| Compound | System | Theory | Remark | Result |
|---|---|---|---|---|
| β-Si3N4(0001) surface with 6.0 Cl atoms and 6.0 NH groups per nm² | etch step (*N)2SiCl2 + HF(g) → (*N)SiCl2F + *NH (HF breaking the Si-N back bond; once the site has reacted with 1 HCl; the site also has a dative bond to *NH2), lateral cell size: 1.50 nm² | r²SCAN+rVV10 | not checked against measurements; includes the relief of any strain from the step before; other bonds change too | ΔE (separated reactants → product) -2.03 eV |
| Si(111), with one H on each top Si atom | etch step (*Si)3SiH + OH(g) → (*Si)3Si• + H2O(g) (OH• taking H), 1.15 nm² cell | r²SCAN+rVV10 | not checked against measurements | ΔE_rxn with reactants and products at infinite separation -1.75 eV; ΔE (separated reactants → adsorbed products) -1.90 eV; desorption energy of the gas-phase product 0.14 eV |